Simulation summary

We ran r2SCAN with HSE06 band edges on an arsenic-on-silicon antisite defect in chalcopyrite As2SiZn and found that its emission width at 300 K (hole capture at charge 0) is 0.21 eV.

When the (101) orthorhombic As4Cd2Sn surface in Pnma (Cd2As termination above As, from the bulk band edges) is calculated with r2SCAN+rVV10, the electron affinity is 4.12 eV.

When the (11-20) skutterudite Co2Ge3S3 surface in R-3 (a half layer of S termination above Ge and, on the other side, a half layer of S termination above Ge2S2) is calculated with r2SCAN, the mean surface energy is 1.31 J/m² and the mean tensile surface stress averaged over directions is 0.2 N/m.

When an oxygen self-interstitial neighboring hafnium-site zirconium in baddeleyite-type HfO2 is calculated with PBE0, the transition level above valence band (+2/0) is 1.27 eV and the transition level above valence band (0/-2) is 2.86 eV.

When barium-site lanthanum in monoclinic Ba2S4Ti in P21/m (at (0.21, 0.25, 0.04), Wyckoff 2e, for the growth condition that minimizes the defect's E_f) is calculated with r2SCAN+rVV10 with HSE06 band edges (remark: further charges may be stable), the formation energy with Fermi level at valence band top (charge +1) is -1.63 eV and the formation energy with Fermi level at valence band top (charge 0) is 0.88 eV.

When the (121) tetragonal Au2O4Sr surface in I41/a (O termination above O and Sr, from the bulk band edges) is calculated with r2SCAN, the ionization potential is 5.88 eV.

When the (10-11) hexagonal CaPd5 surface in P6/mmm (a half layer of Pd termination above Pd and CaPd2) is calculated with r2SCAN, the tensile surface stress averaged over directions is 1.2 N/m.

We ran r2SCAN with HSE06 band edges on selenium-site bromine in cubic Cu3Se4V in P-43m (in the growth limit that most favours this defect) and found that its formation energy with Fermi level in mid gap is 1.06 eV.